| Compound | Case | Functional | Remark | 0 K dissociation energy [eV] |
|---|---|---|---|---|
| the gas-phase dissociation Zr(NH2)2(NMe2)2⁺ → Zr(NH2)(NMe2)2 + NH2⁺ | - | ωB97M-V//ωB97X-D3(BJ) | not checked against measurements | 8.42 |
| gas-phase dissociation CF2CFCF2⁻ → CF2=C=CF2⁻ + F | parent molecule: pentafluoroallyl radical | ωB97M-V//ωB97X-D3(BJ) | not checked against measurements | 3.60 |
| the gas-phase dissociation AgCl(CNMe)⁻ → Ag(CNMe)⁻ (as loosely held pieces) + Cl | CNMe: methyl isocyanide | ωB97M-V//ωB97X-D3(BJ) | not checked against measurements | 3.90 |
| the gas-phase dissociation Mo(NH2)3⁺ → Mo(NH2)2 + NH2⁺ | - | ωB97M-V//ωB97X-D3(BJ) | not checked against measurements | 7.97 |
| gas-phase dissociation SiMe3(StBu)⁺ → SiMe3 + StBu⁺ (rearranged) | - | ωB97M-V//ωB97X-D3(BJ) | not checked against measurements | 2.11 |
| gas-phase dissociation Ru(allyl)(CO)3⁻ → Ru(CO)3 + allyl⁻ | - | ωB97M-V//ωB97X-D3(BJ) | not checked against measurements | 4.11 |
| the gas-phase dissociation IrOI2⁻ → IrOI + I⁻ | - | ωB97M-V//ωB97X-D3(BJ) | not checked against measurements; a ground state's spin is unsure; spin-contaminated | 2.23 |
| gas-phase dissociation SeH(vinyl)⁺ → Se(vinyl) + H⁺ | - | ωB97M-V//ωB97X-D3(BJ) | not checked against measurements | 7.98 |